Calculated properties

crystal	method	remark	standard deviation over sites of the Fermi level, counted upwards from the conduction band minimum, at which the ion takes two electrons and parts into a neutral O vacancy and a distant ion (charge +1) [eV]
Cl on O's site in amorphous In-Ga oxide (In:Ga = 1:5)	HSE06 (relaxed in HSE06)	a learned potential made the glass; not checked against measurements; the sites that gave a value needn't be typical	0.30
Cl_O defect in a-In-Zn-O (In/Zn = 1/5)	DFT-r2SCAN	a learned potential made the glass; not checked against measurements; the sites that gave a value needn't be typical; some of the neutral vacancies are shallow in r2SCAN, and may ionise in a larger cell	0.21
Cl on O's site in amorphous In-Ga-Zn oxide (In:Ga:Zn = 1:4:1)	HSE06 (relaxed in HSE06)	a learned potential made the glass; not checked against measurements; the sites that gave a value needn't be typical; some of the neutral vacancies are shallow in r2SCAN, and may ionise in a larger cell	0.23
F on O's site in amorphous In-Ga-Zn oxide (In:Ga:Zn = 1:3:2)	HISS	a learned potential made the glass; not checked against measurements	0.21
F on O's site in amorphous In-Ga oxide (In:Ga = 2:1)	DFT-r2SCAN	a learned potential made the glass; not checked against measurements; the sites that gave a value needn't be typical; some of the neutral vacancies are shallow in r2SCAN, and may ionise in a larger cell	0.11